{"formula": "tetragonal RbCuGe₂", "sg": "P4₂/mmc, tetragonal", "xc": "MACE-MPA-0 (machine-learned potential)", "softest optical mode frequency at q = 0 (negative if unstable) [1/cm]": -102.7}
{"formula": "hexagonal Al₄SnC₂Se", "sg": "P-6m2, hexagonal", "xc": "PET-OMat-S (machine-learned potential)", "softest optical mode frequency at q = 0 (negative if unstable) [1/cm]": 43.25}
{"formula": "trigonal ZnGeIn₂O₅", "sg": "P3m1, trigonal", "xc": "rev-vdW-DF2", "softest optical mode frequency at q = 0 (negative if unstable) [1/cm]": -143.6}
{"formula": "trigonal PbGeSeO₆", "sg": "P312, trigonal", "xc": "MACE-MPA-0 (machine-learned potential)", "softest optical mode frequency at q = 0 (negative if unstable) [1/cm]": 73.17}